r²SCAN run on SnAuHgRbTe4 (space group C2, no. 5) finished: V/N = 38.4 Å3/atom
r²SCAN run on PtPo7O16 (space group C2, no. 5) finished: calculated energy band gap = 2.07 eV
PET-MAD, in a cluster expansion on structures that the potential relaxed and DFT didn't run on Mg6GeSb (space group P4/nmm, no. 129), pair: Ge Sb finished: disordering temperature from a cluster expansion fitted to a machine-learning potential = 1360 K, anti-site defect concentration at T = 1000 K (MLIP-trained CE) = 13.1 %, chemical ordering energy from a cluster expansion fitted to a machine-learning potential = 21 meV atom⁻¹
r²SCAN run on LaTa2O5N (space group P4/mmm) finished: crystallographic density Dx = 7.87 g/cm3, energy above the lowest-energy combination of other phases = 101 meV atom⁻¹